Computed values

PtRu7 (Fmm2), +1% axial strain in the [010] direction
functional: GFN1-xTB (tight binding)
strain energy: 1.756 meV per atom
uniaxial tensile stress (negative in compression): 3.034 GPa

Ta3Nb4 (R3m), on the lattice of Ta3Mo4
functional: vdW-DF3-opt1
electronic density of states near the Fermi level (within about 0.2 eV): 1.340 states/eV per atom